Q: What does r2SCAN on HSE06 geometries give for Hf on Al's site next to Zn on Al's site in wurtzite AlN in P63mc (charge -1, spin 1/2, about Cs symmetry, nucleus: Al with 4 N at 1.87 to 1.91 Å, 3.26 Å from the atom with the most spin) (remark: the isotropic part lacks core polarization)?
A: The isotropic component of the aluminum-27 hyperfine interaction is 37.8 MHz and the ²⁷Al dipolar hyperfine coupling b (A∥ = a_iso + 2b) is 1.82 MHz.